1. K2SnSe3 in P-1: r2SCAN cell volume per atom 33.9 Å³ per atom
2. Na$_{2}$Al$_{2}$(PO$_{4}$)$_{2}$(SO$_{4}$) in Cc, #9: r²SCAN+rVV10 cell volume per atom 11.2 Å³ per atom